Compound, Case, Method, Remark, Average bond length of 3-fold coordinated O at the positive polar surface [Å], Mean Bader charge of 3-coordinate oxygen at the positively polarised face [e], d_avg(OH–cation) for 1-coordinate OH at the positive polar surface [Å], Mean Bader charge on OH bonded to 1 cation at the positive polar face [e], Mean distance from OH to its 2 neighboring cations at the surface with positive polarization charge [Å], Average Bader charge of OH coordinated to 2 cations on the positively polarized surface [e]
unsupported 8-cation-layer (101) slab cleaved from ferroelectric o-ZrO2 (Pca21), "polar axis along c, 2 H2O adsorbed on each surface per 37 Å² cell", r2SCAN+rVV10, not checked against measurements; it may have no barrier to the lower form; only metastable, 2.13, -1.31, 2.07, -0.70, 2.21, -0.72